With RPBE//r2SCAN+rVV10, we obtain for the etch step (*O)Si(OH)3 + H2O(g) → *OH + Si(OH)4(g) (H2O breaking the last Si-O back bond, with a neighbouring group of the surface as the proton's relay; once the site has reacted with 1 H2O) on amorphous SiO2 with 4.1 OH per nm² (at a site where one Si atom starts bonded to O at 1.61, O at 1.62, O at 1.63, O at 1.64 Å, 1.45 nm² cell) (remark: not checked against measurements; one patch of a glass that a learned potential made; one site of one small amorphous model; the surface is metastable, as it has a lower form) a reactant adsorption energy before reaction (negative means binding) of -0.36 eV.
Calculations on the reaction Si-H* + AlMeCl2 → Si-AlCl2* + CH4 (ligand exchange on a hydrogen-ended surface) on H:Si(100)-2×1 with both atoms of every dimer singly terminated (simulation box cross-sectional area: 1.18 nm2) with HSE06-D3(BJ)//r2SCAN+rVV10 (remark: not checked against measurements) yield an E_ads before reaction (negative = bound) of -0.80 eV, an energy of reaction ΔE_r (reactants and products both separated) of -0.79 eV, a reaction energy from isolated reactants to adsorbed products (before desorption) of -1.00 eV and a volatile by-product desorption energy of 0.21 eV.
With RPBE//r2SCAN+rVV10, we obtain for the reaction GaCH3(g) + H* → GaH(CH3)* (insertion in a surface bond) at a surface Ge atom on Ge(111) surface covered with adsorbed hydrogen (slab model with a 1.25 nm² lateral cell) (remark: not checked against measurements) a reactant adsorption energy (negative if bound) of 0.25 eV and a reaction energy relative to the separated reactants of -0.86 eV.